DFT results

Task: estimate the RPBE result for Si at the Σ11 (332)[1-10] symmetric tilt grain boundary in bcc Mo (one solute atom per 0.93 nm²) (remark: the same calculation in r2SCAN missed its lab check).
Answer: E_seg at the most favorable segregation site, relative to a substitutional site in bulk Mo (negative if bound) -0.57 eV